Simulation summary

Calculations on Cd_Ga-Cd_Ga in wurtzite GaN (charge +1, spin 3/2, about C1 symmetry, nucleus: Ga with 4 N at 1.94 Å, 5.18 Å from the atom with the most spin) with HSE06 yield a ⁶⁹Ga quadrupole coupling constant of 11.3 MHz, an asymmetry parameter η of 0.34, a spin-up minus spin-down electron count in the atom's Voronoi cell of -0.006 electrons, a spin-up minus spin-down s occupation in the atom's PAW sphere of -0.005 electrons, an atomic p spin population ρ_p (PAW sphere) of -0.008 electrons and a d contribution to the site's PAW-sphere spin magnetisation of 0.008 electrons.